According to PBE, SnTiS4 in I-4m2, No. 119 has a cell volume per atom of 24.5 Å³/atom.